DFT results

The etch step *In + *OH + HF(g) + HF(g) → *In-F + HF(g) + H2O(g) (HF turning OH into H2O, with a second HF as the proton's relay) on hydroxylated In2O3(111) (bixbyite) carrying 3.4 bridging OH groups per nm² (1.78 nm² slab model) was studied in r2SCAN+rVV10 (remark: the saddle covers only a later part of the step; the saddle may be that of another motion), where its change in the cell's outward dipole (at the transition state, from the surface before the step) equals -0.19 e Å.

An O atom (bonded to 2 In, 1 Ga and 1 Zn at 1.87 to 2.30 Å) in amorphous indium gallium zinc oxide with an atomic ratio of In:Ga:Zn = 2:3:1 (defect-free quenched configuration #5) was studied in r²SCAN (remark: such values missed their lab check; a learned potential made the glass), where its quadrupole coupling C_Q of ¹⁷O equals -2.11 MHz and its field-gradient asymmetry η equals 0.59.

Substitutional lithium on the boron site in c-boron nitride was studied in r²SCAN, where its Bader charge of the Li atom (defect charge +1) equals 0.84 e, its Bader charge of the Li atom (defect charge 0) equals 0.83 e and its Bader charge of the Li atom (defect charge -2) equals 0.82 e.

Mg on Hf's site next to interstitial H in monoclinic HfO2 (P21/c) (net spin 1 μB at charge 0 and 0 μB at charge -1) was studied in HSE06 (remark: one charge is never the lowest (negative U); such values missed their lab check), where its effective phonon energy (charge 0, along the 0/-1 configuration coordinate) equals 28 meV, its relaxation energy (charge -1, from the geometry of charge 0) equals 1.63 eV, its Huang Rhys factor (charge -1, from the geometry of charge 0) equals 47, its effective phonon energy (charge -1, along the 0/-1 configuration coordinate) equals 31 meV and its emission width at 0 K (electron capture at charge 0) equals 0.62 eV.

Within r2SCAN-D4/SMD//B3LYP-D4, F⁻/NH4⁺ attack on the Si–N bond of Si(OSiH3)2(NH2)–NHSiH3 (SiON cluster model) in water (microsolvated by 3 additional H2O, c(preassociated etchant) = 1 mol/L, associative path) (remark: this method missed its lab check; the change with temperature is unreliable; ωB97M-V's Si-N barriers are far below those from measured etch rates) is found to have a log10 of the Eyring rate per bond in s⁻¹ (80 °C, 1 mol/L of preassociated etchant) of 5.5.

Within transition-state theory on r2SCAN+rVV10, one Ne atom in amorphous phase of Ga2O3 (at one cell's bottleneck, in a ring of 6 Ga and 6 O atoms, centred 0.73 Å from the nearest atom of the undisturbed glass, closest contact Ne to Ga 2.31 Å) (remark: not checked against measurements; a learned potential made the glass; bonds of the glass change; the barrier is only a lower bound for its path; one of the path's saddles is unconfirmed, so the barrier may be too low; a lower path may be missing; uncertain by an order of magnitude or more; a real film may be far more permeable) is found to have a log10 of the permeability in mol/(m s Pa) (that cell's, dilute gas, 25 °C) of -63.2, a log10 of the permeability in mol/(m s Pa) (that cell's, dilute gas, 200 °C) of -45.0 and a log10 of the permeability in mol/(m s Pa) (that cell's, dilute gas, 400 °C) of -35.7.

Within HSE06, Au on Si's site next to Sb on Si's site in diamond cubic Si (Fd-3m) (in its lowest form at each charge) is found to have a relaxation volume (charge -1, Fermi level at the valence band top) of 15.0 Å³, a relaxation volume (charge -1, Fermi level at the conduction band bottom) of 17.8 Å³, a slope of the formation energy with tensile biaxial strain in the (001) plane (charge -1, Fermi level at the valence band top, minimum over orientations) of -159 meV/%, a slope of the formation energy with tensile biaxial strain in the (001) plane (charge -1, Fermi level at the valence band top, maximum over orientations) of -93 meV/%, a slope of the formation energy with tensile strain under uniaxial stress along [110] (charge -1, Fermi level at the valence band top, minimum over orientations) of -97 meV/% and a slope of the formation energy with tensile strain under uniaxial stress along [110] (charge -1, Fermi level at the valence band top, maximum over orientations) of -18 meV/%.

Within HSE06, substitutional vanadium on the magnesium site in magnesium oxide (Fm-3m) (ground-state configuration in each charge state) (remark: the supercell may bias an open shell's anisotropy; not checked against measurements) is found to have a change in formation energy at a hydrostatic volume change of -1.5% (charge +1, Fermi level at the valence band top) of 6 meV, a change in formation energy at a hydrostatic volume change of +1.5% (charge +1, Fermi level at the valence band top) of -4 meV, a change in formation energy at -2% biaxial strain in the (001) plane in the most favourable orientation (charge +1, Fermi level at the valence band top) of 46 meV, a change in formation energy at +2% biaxial strain in the (001) plane in the most favourable orientation (charge +1, Fermi level at the valence band top) of 14 meV, a change in formation energy at -1% strain under uniaxial stress along [110] in the most favourable orientation (charge +1, Fermi level at the valence band top) of 34 meV and a change in formation energy at +1% strain under uniaxial stress along [110] in the most favourable orientation (charge +1, Fermi level at the valence band top) of 43 meV.

Within PW6B95-D3(BJ)//ωB97X-D3(BJ), the gas-phase abstraction Ga(C2H5)3 + O → Ga(CH3CH)(C2H5)2 + OH is found to have a reaction enthalpy at 298 K of -39.2 kJ/mol.

Al replacing Ta at the (11-21) twin boundary in TaN with the WC structure (on the Ta site under the strongest compression, 1 solute/0.66 nm²) was studied in r²SCAN (remark: not checked against measurements), where its segregation energy from a substitutional site in bulk TaN (negative if bound) equals 0.12 eV.

Within TASK, an O vacancy near the interface of SiO2 with the polar basal-plane faces of 4H-SiC, model 3 (0.8 Å into a-SiO2 from interface 1, SiO2/4H-SiC(0001) (Si face), 2 Si neighbors) (remark: one site in one model; one charge is only metastable; the carrier is trapped on other atoms nearby; the same calculation in HSE06 missed its lab check) is found to have a transition level above valence band of 4H-SiC (0/-1) of 3.30 eV.

A surface O atom (bonded to 2 Zr, and to Zr of the adsorbate; 0.3 Å below the adsorbate-free surface's top heavy atom) beside the adsorbed product of the step O-H* + ZrBr4 → O-ZrBr3* + HBr on hydroxyl-covered monoclinic ZrO2(-111) with a bridging OH density of 4.5 × 10¹⁴ cm⁻² (at a coverage of 0.75/nm²) was studied in HSE06 ΔSCF on r2SCAN+rVV10 geometries (remark: its lab check passed, but had no case like this; the product may have lower forms), where its core-level O 1s binding energy (from the vacuum level of the adsorbate-free surface, calibrated to one measured line) equals 534.41 eV and its core-level O 1s binding-energy shift (relative to the substrate's own line) equals -0.22 eV.